DFT results

Compound	Space group	Method	Result
CoLa₂F₈	No. 12	r2SCAN+U	5d-projected electron count per La site in the occupied bands 0.9; centre of gravity of the occupied La 5d states with respect to the top of the valence band -4.56 eV; 4f-projected electron count per La site in the occupied bands 0.2; centre of gravity of the occupied La 4f states with respect to the top of the valence band -3.83 eV; 3d-projected electron count per Co site in the occupied bands 7.1; centre of gravity of the occupied Co 3d states with respect to the top of the valence band -2.16 eV
Al₂Pt₄La₃	No. 12	r²SCAN	average net Bader charge per La atom 1.57 e; average net Bader charge per Pt atom -2.03 e; average net Bader charge per Al atom 1.70 e